DFT results

Sc₈O₆N [Fm3̄m], spin-orbit: if heavy | linear response in r2SCAN | EPC constant λ: 0.53
Pd₄Cu₂AgH₃ [I4mm] | linear response in PBEsol | EPC constant λ: 0.27
LiIn4Se5 [I4/m] | linear response in r2SCAN | EPC constant λ: 0.84
HfTaCN [P4/mmm] | linear response in r2SCAN | EPC constant λ: 0.97